optB88-vdW run on K2CdSnCl6 (R-3, No. 148) finished: calculated band gap = 2.31 eV
revM06 run on ordered Mg0.5Zn0.5Te (R3m, No. 160) finished: calculated band gap = 3.84 eV
rMS-RPBEl run on PTO (R3m, No. 160), at the lattice parameters of PbHfO3 finished: calculated band gap = 2.95 eV
DFT (PBEsol) run on half-Heusler TiPtGe (F-43m), at 3 GPa finished: calculated band gap = 0.90 eV